DFT results

Cd2InSbO6 [#146] by revTPSS → directional harmonic mean hole mass ⟨1/mh*⟩⁻¹ 2.267 mₑ
RbAsF4 [C2] by PBEsol (remark: doubtful) → directional harmonic mean hole mass ⟨1/mh*⟩⁻¹ 7.091 mₑ
NaZnAs [#194] by r2SCAN → directional harmonic mean hole mass ⟨1/mh*⟩⁻¹ 0.150 mₑ
LaTaO4 [#88], under 10 GPa pressure by r2SCAN → directional harmonic mean hole mass ⟨1/mh*⟩⁻¹ 2.123 mₑ
InSc2Al4N7 [R3m], +2% biaxial strain in the (0001) plane, other dimensions held by PBEsol → directional harmonic mean hole mass ⟨1/mh*⟩⁻¹ 0.710 mₑ, energy difference ΔE with respect to the unstrained lattice 11.36 meV per atom, average in-plane stress (tensile positive) 7.351 GPa
Sr3As2 [R-3c] by PBEsol (remark: doubtful) → directional harmonic mean hole mass ⟨1/mh*⟩⁻¹ 1.119 mₑ
Bi2CN2O2 [#194] by GAM → directional harmonic mean hole mass ⟨1/mh*⟩⁻¹ 1.711 mₑ, GH 23.24 GPa, E_Hill 64.08 GPa, elastic constant C11 121.8 GPa, elastic constant C12 58.22 GPa
W2MoSe6 [#187] by r²SCAN+D3(BJ) → directional harmonic mean hole mass ⟨1/mh*⟩⁻¹ 0.910 mₑ
SrZrN2 [#122], under 1.5 GPa pressure by PBEsol → directional harmonic mean hole mass ⟨1/mh*⟩⁻¹ 1.051 mₑ
stibnite-type Bi2S3, +3% (100) biaxial strain, out-of-plane dimension fixed by rev-vdW-DF2 → directional harmonic mean hole mass ⟨1/mh*⟩⁻¹ 1.808 mₑ, energy difference ΔE with respect to the unstrained lattice 13.07 meV per atom, average in-plane stress (tensile positive) 2.666 GPa
ZnS [P3m1], +2% biaxial strain in the (10-10) plane by PBEsol → directional harmonic mean hole mass ⟨1/mh*⟩⁻¹ 0.395 mₑ, energy difference ΔE with respect to the unstrained lattice 5.937 meV per atom, average in-plane stress (tensile positive) 2.671 GPa; vs observed: unstrained ZnS (wurtzite, P63mc): hole mass = 0.6 m_e
Mg2PbO4 [#12] by HSE06 (remark: doubtful) → directional harmonic mean hole mass ⟨1/mh*⟩⁻¹ 0.871 mₑ
LuAlH6 [R-3m], at 6 GPa by r2SCAN (remark: doubtful) → directional harmonic mean hole mass ⟨1/mh*⟩⁻¹ 0.451 mₑ
Lu2S3 [#62] by r2SCAN → directional harmonic mean hole mass ⟨1/mh*⟩⁻¹ 0.534 mₑ
BaSr3Zr4O12 [#111] by r2SCAN (remark: doubtful) → directional harmonic mean hole mass ⟨1/mh*⟩⁻¹ 2.967 mₑ
rhombohedral CdSnO3 by PBEsol (remark: doubtful) → directional harmonic mean hole mass ⟨1/mh*⟩⁻¹ 2.575 mₑ
C5H6N4O [#4] by LDA (remark: doubtful) → directional harmonic mean hole mass ⟨1/mh*⟩⁻¹ 7.939 mₑ
post-perovskite MgGeO3, +1% (001) biaxial strain, out-of-plane dimension fixed by LAK → directional harmonic mean hole mass ⟨1/mh*⟩⁻¹ 1.601 mₑ, energy difference ΔE with respect to the unstrained lattice 2.275 meV per atom, average in-plane stress (tensile positive) 4.447 GPa
Sc2Y2GaN5 [#166] by r2SCAN → directional harmonic mean hole mass ⟨1/mh*⟩⁻¹ 0.564 mₑ, GH 97.02 GPa, E_Hill 249.0 GPa, elastic constant C11 342.2 GPa, elastic constant C12 137.1 GPa
NaSrPbNbO6 [F-43m] by rev-vdW-DF2 (remark: doubtful) → directional harmonic mean hole mass ⟨1/mh*⟩⁻¹ 1.467 mₑ
HgCd6S7 [R3m] by r2SCAN → directional harmonic mean hole mass ⟨1/mh*⟩⁻¹ 0.387 mₑ
Zn6SSe2Te3 [#25] by PBEsol → directional harmonic mean hole mass ⟨1/mh*⟩⁻¹ 0.210 mₑ, GH 26.64 GPa, E_Hill 69.33 GPa, Poisson's ratio (Voigt–Reuss–Hill average) 0.301, longitudinal wave velocity of the polycrystalline aggregate 4.143 km/s
ScGaO3 [R-3c] by PBEsol → directional harmonic mean hole mass ⟨1/mh*⟩⁻¹ 1.117 mₑ
α-PbO2-type SnO2, (100) plane strained biaxially by -1.5% by SCAN (remark: doubtful) → directional harmonic mean hole mass ⟨1/mh*⟩⁻¹ 1.564 mₑ